Calculated properties

In$_{2}$Al$_{3}$PAs$_{4}$ [Imm2], +3% biaxial strain parallel to (001) by WC -> strain energy E$_{s}$ 12.37 meV/atom, average in-plane normal stress (+ tensile, − compressive) 2.586 GPa